Computed values

Task: estimate the r2SCAN+rVV10//rev-vdW-DF2 result for BH2 on Ru(10-15) + 2.4 Me-amd/nm² precoverage (1.69 nm² cell, Me-amd: N,N'-dimethylacetamidinate) (remark: the same calculation in rev-vdW-DF2 missed its lab check on clean surfaces; the clean surface's cell may differ in width).
Answer: change in adsorbate binding energy from the clean surface (positive = weakened, negative = strengthened) 0.25 eV

Task: estimate the r2SCAN+rVV10//rev-vdW-DF2 result for Zn(C2H5)2 adsorbed on the Mo(110) surface precovered with 5.3 × 10^14 Br atoms/cm² (in-plane cell area 1.12 nm²) (remark: the same calculation in rev-vdW-DF2 missed its lab check on clean surfaces; the layer rearranges into a higher form than its reference, and a lower one may exist; an adsorbed state may be short-lived; it may split as it lands).
Answer: change in adsorbate binding energy from the clean surface (positive = weakened, negative = strengthened) 0.54 eV

Q: What does optB88-vdW//rev-vdW-DF2 give for CHOH on CH2CHCH2-precovered Rh(211) (2.8 CH2CHCH2/nm²) (in-plane cell area 1.07 nm²) (remark: the same calculation in rev-vdW-DF2 missed its lab check on clean surfaces; an adsorbed state may be short-lived)?
A: The change in adsorbate binding energy from the clean surface (positive = weakened, negative = strengthened) is 0.40 eV.